First-principles data

[SCAN] rock salt ZnTe (remark: doubtful: it includes the strain energy of another functional's geometry): energy relative to zinc blende = 337.6 meV per atom
[PET-OMAD-S (machine-learned potential)] wurtzite GaP (P63mc): energy relative to zinc blende = 6.24 meV per atom
[HSE03] BP (P63/mmc) (remark: doubtful: it includes the strain energy of another functional's geometry): energy relative to zinc blende = 1340 meV per atom
[WC] 2H-GaSb (remark: doubtful: it includes the strain energy of another functional's geometry): energy relative to zinc blende = 13.09 meV per atom